{"compound": "AgCu4U", "space_group": "#216", "method": "DFT (PBEsol)", "remark": "not the ground state", "average DOS within approximately ±0.4 eV of the Fermi level [states/eV per atom]": 1.498, "spin polarization near the Fermi level [%]": 70.75, "largest atomic spin magnetic moment [Bohr magnetons]": 1.441}
{"compound": "Hf2Se4Te2Ti", "system": "neutral missing hafnium atom (next to 3 Se and 3 Te) in a sheet, 27-atom cell, from the pure elements", "method": "MS-PBEl", "remark": "doubtful: it includes the strain energy of another functional's geometry", "ΔEf [eV]": 4.8}